Computed values

crystal, symmetry, theory, result
SrAs2O6, P63/mcm, r2SCAN+rVV10, "κL along a at 300 K (BTE, r2SCAN) 19.21 W/m·K; b-axis κl at T = 300 K obtained by solving the BTE with the r²SCAN functional 19.21 W/m·K; κL,c(300 K) from DFT (r2SCAN) + phonon BTE 8.64 W/m·K; phonon mean free path at 50% cumulative lattice thermal conductivity at 300 K (BTE, r2SCAN) 39.5 nm; r2SCAN-BTE orientationally averaged lattice thermal conductivity at 300 K in the isotopically pure limit 15.75 W/m·K; four-phonon scattering fraction for heat-carrying modes at 300 K from the Boltzmann transport equation with r2SCAN 2.9 %"
intermetallic La₂Y₂Rh₃, I2₁3, r2SCAN, smallest principal value of the phonon-limited resistivity tensor at 300 K 131.47 micro-ohm cm